Simulation summary

According to r²SCAN+rVV10, RbKAg4Te3 [C2/m] has an elastic shear modulus of 8.3 GPa and a Young's modulus of elasticity of 22.8 GPa. According to r²SCAN+rVV10, Sb4Te3 [#166] has an elastic shear modulus of 22 GPa and a Young's modulus of elasticity of 54 GPa.